First-principles data

Formula	Symmetry	Case	Functional	Remark	net magnetization [μB/atom]
zincblende MnTe	-	+1.5% biaxial strain parallel to (111), zero out-of-plane strain	MS-PBEl	-	2.50
Nb₆Fe₇ intermetallic	#166	under 2 GPa pressure	PBEsol	-	0.52
Tl2MnSiS4	I-42m	on the lattice of Tl2MnSiSe4	r²SCAN+rVV10	-	0.00
MnCu₂SiS₃Se	#8	under 7.5 GPa pressure	LDA	-	0.62
barium iron tantalum oxide Ba₂FeTaO₆	#123	P4/mmm chemical order, 33% hetero-pairs	r2SCAN	-	0.47
α-O	C2/m	+1% uniaxial strain along [010]	HISS	doubtful: a reported test of magnetic order or of stability may not show what is said of it	1.00
Ce₂CN₂O₂	#164	same cell size and shape as Sm₂CN₂O₂	LDA+U	-	0.28
iron indium antimonide Fe₆InSb	#123	(001) in-plane biaxial strain of +2.4%	HSE12	-	2.26